## Ni₂Co₃Fe (P3m1)
DFT (PBEsol) results
bulk elastic modulus: 216 GPa

## Ga₂CdZn₂La₂ (C2/m)
DFT (r2SCAN) results
bulk elastic modulus: 64 GPa

## HgBeS₂ (Pmn2₁)
PET-OMat-S (machine-learned potential) results
bulk elastic modulus: 65 GPa

## Mo₃Nb₅ (P4/mmm)
SevenNet-0 (machine-learned potential) results
bulk elastic modulus: 216 GPa

## IrSc₆O₁₂ (R3̄)
DFT (r2SCAN) results
bulk elastic modulus: 178 GPa

## Sc₂YSb₃ (I4/mmm)
SevenNet-0 (machine-learned potential) results
bulk elastic modulus: 56 GPa

## Cu4InSn2Bi (Pmm2)
DFT (PBEsol) results
bulk elastic modulus: 88 GPa

## W₄Ta₂CN₅ (P3m1)
DFT (PBEsol) results
bulk elastic modulus: 391 GPa

## B5P2AsSb2 (C2)
PET-MAD-S 1.6 (machine-learned potential) results
bulk elastic modulus: 135 GPa

## GaZn₂Y₉ (Cmmm)
DFT (r2SCAN) results
bulk elastic modulus: 47 GPa

## Ni₆Zr₃Hf (Cm)
PET-OMat-S (machine-learned potential) results
bulk elastic modulus: 150 GPa

## RhPoBr (C2/m)
rVV10 results
bulk elastic modulus: 39 GPa

## Ru₂Mo₄NbTi (R3̄m)
DFT (PBEsol) results
bulk elastic modulus: 254 GPa

## Al₆CuPt (Pmmm)
EAM (force field) results
bulk elastic modulus: 92 GPa

## PdNi5 (P-3m1)
DFT (PBEsol) results
bulk elastic modulus: 221 GPa

## Mg3La4Ge (P4/mmm)
DFT (PBEsol) results
bulk elastic modulus: 41 GPa